DFT results

ZrS (P4/nmm, no. 129) ((100) plane strained biaxially by +2%, remaining dimensions unchanged) was studied in DFT-LDA, where its density of states within about 0.2 eV of the Fermi level equals 0.596 states/eV per atom, its mean Fermi velocity equals 5.740 10⁵ m/s, its energy relative to the unstrained cell equals 12.53 meV/atom and its mean in-plane stress, positive in tension equals 5.550 GPa.